r2SCAN meta-GGA gives a complex of carbon on the silicon site and carbon on the silicon site in zinc-blende SiC (3C polytype, charge +1, Cs symmetry, local vibrational mode: the 3rd highest of 5, mostly of atoms other than the defect's C and C, in a phonon gap) a mode KE fraction on C at 1.68 Å from the defect C (maximum over 2 such atoms) of 0.32, a kinetic energy distribution (KED) fraction of the mode for C at 1.68 Å from the defect C (lower-share atom of 2) of 0.17, a modal kinetic energy fraction (one C at 1.69 Å from the defect C) of 0.09 and a share of the mode's kinetic energy on the defect's C with the longer distance to its nearest C of 0.04.

r2SCAN meta-GGA gives a complex of a boron dopant on a gallium site and interstitial lithium in wurtzite GaN (charge +1, Cs symmetry, local vibrational mode: the 8th highest of 9, in a phonon gap) a squared amplitude of the normalized mass-weighted eigenvector on a Ga atom 2.54 Å from the defect Li of 0.02 and an inclination to the c axis of the motion of the boron atom in the defect of 44 deg.

r2SCAN meta-GGA predicts that O on P's site in zinc-blende GaP [F-43m] (charge +1, C3v symmetry, local vibrational mode: the highest of 2 found about its light atoms, 2-fold degenerate) (remark: may lie within the host's longitudinal optical band) has a mode kinetic energy fraction on the defect O of 0.60, a normalized kinetic energy distribution (KED) weight of the P atom contributing most to the mode out of 3 nearby of 0.04, a mode kinetic energy fraction on the 2nd-largest contributor of 3 nearby P atoms of 0.04 and a fractional contribution of a nearby phosphorus atom to the kinetic energy of the mode (3rd highest of 3 such contributions) of 0.04.

r2SCAN meta-GGA predicts that N on O's site next to Si on Zn's site in wurtzite ZnO [P63mc] (charge +1, Cs symmetry, local vibrational mode: the 4th highest of 10) has a proportion of the vibrational mode's kinetic energy carried by an O neighbour 1.69 Å away from the Si of the defect (greatest share of 3 such neighbours) of 0.30, a mode kinetic energy fraction on O at 1.69 Å from the defect Si atom (2nd highest value among 3 such neighbors) of 0.27, a fraction of the mode's kinetic energy on an O atom 1.69 Å from the defect's Si (3rd largest fraction among 3 such atoms) of 0.25, a mode kinetic energy fraction on the defect Si of 0.09 and a mode kinetic energy fraction on the defect N of 0.07.